Calculated properties

Ni3Sb4 [C2/m, no. 12], at p = 5 GPa by r2SCAN => electronic density of states near the Fermi level (within about 0.2 eV) 0.451 states/eV per atom
ordered Ti0.8Zr0.2Fe [P4/mmm, no. 123] by MACE-MPA-0 (machine-learned potential) => stiffness matrix element C44 59.81 GPa, ν (Hill average) 0.304, polycrystalline longitudinal sound velocity 6.321 km/s, vt (polycrystal) 3.356 km/s, Debye characteristic temperature from elastic data 468.8 K
Cd2Se3TeZn2 [C2, no. 5] by r2SCAN => directionally averaged hole effective mass (harmonic mean) 0.249 mₑ
C4H6 [C2/m, no. 12], -1.5% (001) biaxial strain by r²SCAN+D3(BJ) (remark: doubtful) => cell volume per atom 8.5 Å³ per atom
Ba2O8Si3 [P2_1, no. 4] by HSE06 (remark: doubtful) => directionally averaged hole effective mass (harmonic mean) 5.136 mₑ
PSe2TeY4 [P2/m, no. 10] by TPSS => cell volume per atom 25.0 Å³ per atom
Co2Fe5Pd3 [P2/m, no. 10] by r2SCAN => cell volume per atom 12.9 Å³ per atom
Cu8Mo [I4/mmm, no. 139] by PBEsol (remark: doubtful: the cells may differ in a second way, such as a distortion that only some of them made, so their differences needn't come from the stated change) => electronic density of states near the Fermi level (within about 0.2 eV) 0.494 states/eV per atom
Cd2Hg2MgSe5 [I-4m2, no. 119] by r2SCAN => calculated minimum direct energy gap 0.496 eV
Al5InSb6 [Pm, no. 6], +0.5% (001) biaxial strain by PBEsol => longest Sb bond length in the first coordination shell 2.806 Å, lattice strain perpendicular to the (001) planes -0.295 %
MnRu2Co [I4/mmm] by SevenNet-l3i5 (machine-learned potential) (remark: not the ground state) => E_f 0.09 eV/atom
AsBa2SbSi [P2_1/m, no. 11] by PET-OMat-S (machine-learned potential) => E_f -0.73 eV/atom